CoFeNb2Te4 [P3m1]
functional: r2SCAN
ΔE_f: -0.38 eV per atom

LiY [C2/m]
functional: r2SCAN
ΔE_f: 0.02 eV per atom

MnCuZnP2 [Pmmn, #59]
functional: r²SCAN+rVV10
ΔE_f: -0.23 eV per atom

YRhSe3 [P-1, #2], without spin polarization
functional: r²SCAN+rVV10
ΔE_f: -1.29 eV per atom